Simulation summary

GW (G0W0@PBE) gives cubic perovskite ZnRbF₃ (space group Pm-3m, #221) (+1.5% equibiaxial strain in (111)) a computed direct gap Eg,dir of 7.698 eV.